Calculations on SrCu2As2 (I4/mmm) (r2SCAN structure) with r2SCAN + SOC yield a mean Fermi velocity of 5.79 ×10⁵ m/s. With r²SCAN, we obtain for SrIn3 intermetallic (P63/mmc) (r2SCAN-relaxed structure) a mean Fermi velocity of 7.48 ×10⁵ m/s. Calculations on B4Cl5La4 (C2/m) (r2SCAN-relaxed structure, b < c < a) with PBEsol yield a mean Fermi velocity of 6.62 ×10⁵ m/s. Calculations on scandium nickel silicide (Sc3Ni4Si4) (Immm) (r2SCAN-relaxed structure, a < b < c) with PBEsol yield a mean Fermi velocity of 3.24 ×10⁵ m/s. Calculations on α-Si3Ta5 (I4/mcm) (r2SCAN-relaxed structure) with LAK yield a mean Fermi velocity of 5.81 ×10⁵ m/s. Calculations on indium tantalum sulfide (InTaS2) (P-6m2) (r2SCAN-relaxed structure) with r2SCAN + SOC yield a mean Fermi velocity of 6.37 ×10⁵ m/s. With r2SCAN + SOC, we obtain for 211 MAX phase AlCNb2 (r2SCAN-relaxed structure) a mean Fermi velocity of 6.07 ×10⁵ m/s. With LAK, we obtain for Pt13In9 intermetallic (C2/m) (r2SCAN-relaxed structure, b < c < a) a mean Fermi velocity of 5.47 ×10⁵ m/s.